Calculated properties

Task: estimate the r2SCAN result for WV3 (P4/mmm, #123).
Answer: wavelength (dip in reflectance) 420 nm and reflectance (dip in reflectance) 50 %

Task: estimate the r2SCAN result for AlDy2 (Pnma, #62).
Answer: states at the Fermi level per eV per atom of its element (Dy 5d) 0.85 and states at the Fermi level per eV per atom of its element (Al 3p) 0.34

Q: What does r2SCAN give for In3Pd4Zr (P4/mmm, #123)?
A: The mean Bader basin volume (Zr) is 13.4 Å³, the mean Bader basin volume (Pd) is 19.3 Å³ and the mean Bader basin volume (In) is 17.0 Å³.

Task: estimate the HSE06 result for NpLaLi2O2Te2 (P4mm, #99).
Answer: calculated band gap 2.39 eV

Task: estimate the r2SCAN result for Sn3Sc9N2 (P-3m1, #164).
Answer: nearest neighbours (Sc–N) 2.22 Å and nearest neighbours (Sc–Sn) 3.15 Å

Task: estimate the r2SCAN+rVV10 result for PdNF (P-1).
Answer: elastic constant (C44) 48.0 GPa, elastic constant (C55) 9.0 GPa, elastic constant (C66) 18.7 GPa, elastic constant (C14) 0.6 GPa, elastic constant (C15) 2.6 GPa and elastic constant (C16) -11.2 GPa

Q: What does r2SCAN+rVV10 give for SnLaS (P4/nmm, #129)?
A: The resistivity times mean free path along worst axis is 93.0 ×10⁻¹⁶ Ω m².

Q: What does r2SCAN give for NiPdCuAl (I-4m2)?
A: The mean Bader basin volume (Ni) is 13.6 Å³, the mean Bader basin volume (Pd) is 18.6 Å³, the mean Bader basin volume (Cu) is 11.6 Å³ and the mean Bader basin volume (Al) is 6.2 Å³.